First-principles data

With r2SCAN+U, we obtain for MnAmSbO$_6$ (space group P$\bar{3}$1c) a nearest neighbours (Mn–O) of 1.92 Å, a nearest neighbours (Sb–O) of 1.98 Å and a nearest neighbours (Am–O) of 2.38 Å. With r2SCAN, we obtain for Pd$_5$AgP (space group P4/mmm) a volume of 15.3 Å³ per atom. Calculations on ordered K$_{0.5}$Na$_{0.5}$MgP (space group P4mm) with r2SCAN yield a hole mass (in the ab plane) of 0.64 m_e. With r2SCAN, we obtain for ordered CaMg$_{0.25}$Zn$_{0.75}$ (space group R$\bar{3}$m) a reflectance (450 nm) of 58 %, a reflectance (550 nm) of 57 %, a reflectance (633 nm) of 52 % and a reflectance (650 nm) of 52 %.